Crystal; System; Theory; Remark; Minimum energy thermochemically required for the reaction at 0 K [eV]
gas-phase ion-pair formation e⁻ + GaCl2(NHtBu) → GaCl(NHtBu)⁺ + Cl⁻ + e⁻; -; B2GP-PLYP-D3(BJ)//ωB97X-D3(BJ); not checked against measurements; 7.69
dissociative attachment of a free electron to CF3NO (gas phase, products CF2NO⁻ and F); parent molecule: trifluoronitrosomethane; CCSD(T)//ωB97X-D3(BJ); not checked against measurements; 2.28